Simulation summary

[DFT-r2SCAN] In-Ga-O in the amorphous phase (In:Ga at. ratio 2:1), O atom (bonded to 1 In and 2 Ga; 2.88 Å from the defect) at an O vacancy (charge +2; the missing O was bonded to 2 In and 1 Ga; nearest metals Ga at 2.0 Å, In at 2.3 Å, In at 2.5 Å, Ga at 2.7 Å and In at 3.0 Å) (remark: such values missed their lab check; a learned potential made the glass): ¹⁷O QCC (C_Q) = 4.67 MHz, EFG asymmetry parameter η = 0.85
[r2SCAN with semicore states] amorphous In-Zn oxide (In:Zn = 1:2), O atom (bonded to 2 In and 3 Zn at 2.00 to 2.49 Å), defect-free, quenched sample 3 (remark: such values missed their lab check; a learned potential made the glass): ¹⁷O QCC (C_Q) = 3.16 MHz